Task: estimate the GGA-PBE result for MoAg [Cmmm] (ε_[001] = +1%, uniaxial).
Answer: V/N 16.5 A^3/atom